Simulation summary

Compound & Space group & Method & Remark & Result \\
\hline
Sr$_2$AgZn$_4$Sn$_3$ & No. 115 & r2SCAN meta-GGA & - & atomic volume 23.2 Å³ per atom \\
BaCuCoF$_6$ & No. 5 & r2SCAN+U & - & magnetization M 0.00 μB/atom \\
CrGeS$_3$ & No. 11 & r2SCAN+rVV10 & - & atomic volume 18.8 Å³ per atom \\
C$_7$H$_6$Cl$_2$OS & No. 19 & r2SCAN+rVV10 & - & average Bader charge of C -0.03 e; average Bader charge of H 0.11 e; average Bader charge of O -1.34 e; average Bader charge of S 1.38 e; average Bader charge of Cl -0.25 e \\
PtCu$_4$Si & No. 12 & r2SCAN meta-GGA & - & DOS at the Fermi level 0.33 per eV per atom \\
LiNpMo$_2$O$_8$ & No. 5 & r2SCAN meta-GGA & - & electron band mass 2.30 m0 \\
Ba$_2$SrGe$_2$ & No. 15 & r2SCAN meta-GGA & - & bulk elastic modulus 24 GPa \\
NaCoVSe$_3$ & No. 11 & r2SCAN meta-GGA & - & average Bader charge of Na 0.87 e; average Bader charge of Co 0.51 e; average Bader charge of V 1.41 e; average Bader charge of Se -0.93 e \\
Ru3IrO8 & Immm & r2SCAN meta-GGA & - & first-neighbor distance r(Ir–O) 1.94 Å; first-neighbor distance r(Ru–O) 1.94 Å \\
K$_3$VO(CO$_3$)(O$_2$)$_2$ & No. 8 & r2SCAN+SOC & - & spin-orbit-induced spin splitting in the valence band 0.00 meV; conduction-band spin splitting 0.00 meV \\
C16H10CdN6S2 & P-1 & r2SCAN+rVV10 & - & shear modulus 10.7 GPa; Young's modulus 27.4 GPa; ν 0.28; density ρ 2.00 g/cm3; B 15.7 GPa; universal anisotropic index 5.3 \\
Hf$_2$ZrNi$_4$As$_4$ & No. 6 & r2SCAN meta-GGA & metallic, and in good metals electrons carry most of the heat & K/μ 2.13; compressional wave velocity 5.09 km/s; transverse speed of sound 2.74 km/s; average sound velocity 3.06 km/s; Debye temperature T$_D$ 362 K; glass limit of κ$_{lat}$ 0.93 W m-1 K-1 \\
BaRu$_4$Ge$_4$ & No. 87 & r2SCAN meta-GGA & - & magnitude of e²qQ/h at the Ru site 64.8 MHz; max. NQR freq. (Ru) 19.4 MHz; EFG V$_{zz}$ (Ge) 13.0 ×10²¹ V/m²; EFG asymmetry parameter η at the Ge site 0.53; magnitude of e²qQ/h at the Ge site 61.6 MHz; max. NQR freq. (Ge) 10.0 MHz \\
La3Mg3PtIn2 & P-62m & r2SCAN meta-GGA & - & ε′(633 nm) -0.87; imaginary relative permittivity (2nk) at 633 nm 21 \\
K$_2$TeCl$_5$ & No. 63 & r2SCAN+rVV10 & - & volume-specific absorption cross-section σ$_{abs}$/V of a small sphere in H₂O (400–700 nm) 2.4 μm²/μm³; volume-specific absorption cross-section σ$_{abs}$/V of a small sphere in H₂O (700–1350 nm) 25 μm²/μm³ \\
Ba2ZnPaO6 & Fm-3m & HSE06 hybrid DFT & - & max abs(m) in O atomic spheres 0.15 μ_B \\